{"formula": "cubic HfO2", "sg": "Fm-3m", "xc": "r2SCAN+rVV10", "magnetic moment [Bohr magnetons per atom]": 0.00}